Computed values

Q: What does LDA give for tetragonal Sc2AsSe [#123]?
A: The lowest zone-centre optic mode frequency (negative when imaginary) is 99.32 cm^-1.